## C-substituted O site in an a-HfO2 layer stack contacted by TiN(001) electrodes, 2.3 Å from the electrode's outer plane at interface 1, at a site bonded to 2 Hf + 1 Ti, 8.6×10¹³ per cm²
LAK results
remark: one site in one model; includes another atom's leaving its site
number of electrons transferred from the defect to the electrode (Bader): -0.86
carbon Bader charge: -1.98 e

## Al on Zr's site in a stack of amorphous ZrO2 between TiN(001) electrodes with 5.2 more O per nm², 2.5 Å from the electrode's outer plane at interface 1, at a site bonded to 1 N + 6 O, 8.6×10¹³ per cm²
DFT-r2SCAN results
remark: one site in one model
number of electrons transferred from the defect to the electrode (Bader): -0.37
d(Al–O), shortest bond of the Al atom: 1.760 Å
aluminum Bader charge: 2.58 e

## interstitial C in a stack of amorphous Al2O3 between Ru(0001) electrodes, 1.1 Å from the electrode's outer plane at interface 1, 10.5×10¹³ per cm²
DFT-HSE06 results
remark: one site in one model; run without spin
number of electrons transferred from the defect to the electrode (Bader): -0.57
carbon Bader charge: -0.64 e

## Sc on Hf's site in a stack of monoclinic HfO2(010) between Mo(110) electrodes with 5.6 more O per nm², 3.2 Å from the electrode's outer plane at interface 1, in the monoclinic HfO2, at a site bonded to 7 O, 9.4×10¹³ per cm²
DFT-HSE06 results
remark: one site in one model
number of electrons transferred from the defect to the electrode (Bader): -0.38
scandium Bader charge: 2.17 e

## interstitial fluorine in a stack of a-HfO2 and a-SiO2 between (001)-oriented TiN electrodes, enriched by 1.7 O atoms per nm², 11.1 Å from the electrode's outer plane at interface 1 (with the amorphous HfO2) and 1.1 Å from the boundary between the oxides, in the amorphous HfO2, 8.6×10¹³ per cm²
LAK results
remark: one site in one model
number of electrons transferred from the defect to the electrode (Bader): -0.52
fluorine Bader charge: -0.78 e